1. amorphous Al2O3 with 7.2×10¹⁴ OH/cm², ethanethiol adsorbed, 1.11 nm² cell: r²SCAN+rVV10 (remark: one patch of a glass that a learned potential made; the slab has a lower form) shortest distance from the molecule's S to the surface's Al 2.55 Å, net Bader charge of the adsorbed molecule 0.02 e